Simulation summary

[DFT-r2SCAN] tetragonal intermetallic Pt12PdIn3 (space group P4/mmm): a = 4.007 Å, c = 15.87 Å
[DFT-r2SCAN] CaCr2B6 (space group Immm): a = 3.028 Å, cell length b = 6.559 Å, c = 8.267 Å
[DFT-r2SCAN] trigonal strontium copper zinc antimonide Sr3Cu2Zn2Sb4 (space group P-3m1), Cd atom occupying a Cu lattice site, 1-in-8 replacement: a = 4.552 Å, c = 16.48 Å, mean distance between the dopant and its 3 nearest neighbours = 2.770 Å, ΔV/V (per-atom volumes) = 1.146 %
[DFT-r2SCAN] C40 tungsten silicide, Zr atom occupying a W lattice site, with 16.7% zirconium: a = 4.687 Å, c = 6.545 Å, mean distance between the dopant and its 10 nearest neighbours = 2.670 Å, ΔV/V (per-atom volumes) = 3.371 %